Simulation summary

Within HSE06+D3(BJ), a sheet of Zr2VS4Te2 [Cm] (2 layers) (remark: doubtful) is found to have a work function φ of 5.97 eV.